DFT results

an O vacancy with added NH near the interface of amorphous La2O3 on amorphous SiO2 (0.5 Å into the amorphous La2O3 from interface 1) was studied in r²SCAN (remark: one site in one model; a metastable level in HSE06; the passivant doesn't stay bonded at the defect; its depth differs with its charge; the same calculation in HSE06 missed its lab check), where its E$_{t}$ − E$_{v}$ (+2/+1), a-La$_{2}$O$_{3}$ equals 1.17 eV.

the dissociation of adsorbed CF$_{3}$CHO into adsorbed CF$_{3}$CO and H on N-precovered Ir(111) (3.9 N atoms per nm²) (surface cell area 1.03 nm²) was studied in optB88-vdW//rev-vdW-DF2 (remark: not checked against measurements), where its reaction energy E$_{rxn}$, non-interacting separate adsorbates equals -0.46 eV.

Within rev-vdW-DF2, the reaction HBr* → Br* + H* on Mo(321) precovered with 7.2 Br per nm² (1.11 nm² cell) (remark: this method missed its lab check on clean surfaces' barriers; any barrier to entering the layer is left out; the saddle is mainly another motion than the bond's breaking) is found to have a TS energy vs. gas-phase reactant of -0.16 eV.

Within r²SCAN, Cl_i in a-In-Ga-Zn-O (In:Ga:Zn = 2:3:1) (relative to ½Cl$_{2}$ with E$_{F}$ at the conduction band minimum, for a site whose q = -1 configuration is chloride, Cl bridging two In atoms at 2.55 and 2.76 Å) (remark: a learned potential made the glass; not checked against measurements; one site in one model; includes a lasting rearrangement of the glass) is found to have an E$_{form}$, charge state -1 of -0.77 eV.

Within r²SCAN, the Na-O pair (NaCa–OF) in fluorite calcium difluoride (defect charge of +2) (remark: HSE06 may give another structure) is found to have a Bader atomic charge at a single Ca site (distance to defect centre: 3.5 Å) of 1.69 e, a 2-atom average of the F net atomic charge (Bader) at 3.6 Å from the defect center of -0.85 e, a Bader atomic charge at a single Ca site (distance to defect centre: 4.0 Å) of 1.68 e, a 2-atom average of the F net atomic charge (Bader) at 4.0 Å from the defect center of -0.84 e and a Bader atomic charge at a single F site (distance to defect centre: 4.1 Å) of -0.84 e.

Within HSE06-D3//r²SCAN+rVV10, GaMe3 adsorbed on bare 4H-SiC(11-20) (coverage 0.93 per nm², reacted: split into GaC2H6 (on C) and CH3 (on Si), 1 Ga-C bond opened) (remark: the same calculation in r2SCAN+rVV10 missed its lab check; other products may be lower) is found to have a reactive adsorption energy from the gas (negative if exothermic) of -3.58 eV.

Within ωB97X-D3(BJ), the gas-phase ligand exchange SnCl2 + Al(N(CH3)2)3 → Sn(N(CH3)2)Cl + Al(N(CH3)2)2Cl is found to have a reacting Sn-Cl bond length in reactant 1 of 2.35 Å, a MBO of the reacting Sn–Cl bond in reactant 1 of 1.01, a Hirshfeld charge of Sn in the first reactant of 0.49 e, a separation between the Al and N atoms of the second reactant's reacting bond of 1.78 Å, an Al–N Mayer bond order in the second reactant (reacting bond) of 1.11 and a net atomic charge of Al in the second reactant from Hirshfeld analysis of 0.58 e.

The reaction O-SnMe3* + H2O → O-SnMe2(OH)* + CH4 (co-reactant's ligand exchange; following O-H* + SnMe4 → O-SnMe3* + CH4; the grafted Sn is bonded to one O of the surface) on hydroxylated wurtzite ZnO(0001), with 5.6 bridging OH per nm² (1.08 nm² cell) was studied in r²SCAN+rVV10 (remark: this method missed its lab check on barriers; a higher saddle may lie on the way; the barrier may be largely the molecule's release from another site; the polar slab has an unscreened field; the saddle covers only a later part of the step; the saddle covers only part of the step), where its barrier for the back reaction of the adsorbed products equals 1.24 eV.

A Ga atom (bonded to 4 O; 2.88 Å from the defect) at an O vacancy (charge 0; the missing O was bonded to 3 Ga; nearest metals Ga at 1.6 Å, Ga at 1.7 Å, Ga at 2.3 Å, Ga at 2.9 Å and Ga at 3.1 Å) in a-InGaO (In:Ga = 1:2) was studied in HSE06 on r²SCAN geometries (remark: such values missed their lab check; a learned potential made the glass), where its ⁷¹Ga QCC (C_Q) equals -20.6 MHz.

Within harmonic transition-state theory on RPBE//rev-vdW-DF2, MoO$_{2}$_ads → MoO_ads + O_ads on silicon-terminated Mo$_{5}$Si$_{3}$(110) (remark: the saddle has no imaginary mode on a rigid slab) is found to have a log10 of the rate constant of the forward reaction in s⁻¹ at 200 °C of 10.2, a log10 of the rate constant of the forward reaction in s⁻¹ at 300 °C of 10.6, a log10 of the rate constant of the forward reaction in s⁻¹ at 400 °C of 10.9 and a 300 °C reverse rate constant per site at unit coverages, log10(k/s⁻¹) of 8.6.

Within spin-polarized r²SCAN+rVV10 on geometries relaxed without spin, a shorted SrRuO$_{3}$(001)/PbTiO$_{3}$(001)/SrRuO$_{3}$(001) MFM stack (tetragonal P4mm ferroelectric, SrO electrode termination) (17 cation planes thick, ending in TiO2, cubic perovskite SrRuO3 strained to fit the film, abrupt single-domain model, with Nb in place of all the outermost cations at its top interface, polarized away from the top interface, reached by spontaneous reversal from the opposite polarity) (remark: the same calculation in HSE06 missed its lab check; sensitive to the k-mesh; carriers spilled into the film in r2SCAN+rVV10, so barriers and fields reflect a pinned band edge, not the interface; electrons in the film probably pin an interface's barrier) is found to have an E$_{C}$ − E$_{F}$ at the interface that the polarisation points away from of 0.28 eV, an electron Schottky barrier height with polarization pointing toward the interface of -0.30 eV, a hole injection barrier at the electrode from which the polarization points away of 1.72 eV and a p-type Schottky barrier with polarisation pointing towards the interface of 2.30 eV.

The reaction O-TiCl3* + H2O → O-TiCl2(OH)* + HCl (co-reactant's ligand exchange; following O-H* + TiCl4 → O-TiCl3* + HCl; the grafted Ti is bonded to two O of the surface) on hydroxylated monoclinic HfO2(-111), with 2.3 terminal OH and 2.3 bridging OH per nm² (1.31 nm² cell) was studied in r²SCAN+rVV10 (remark: the saddle covers only part of the step; so low a frequency is only rough), where its lower bound for the imaginary frequency ν‡ at the saddle point equals 95 1/cm.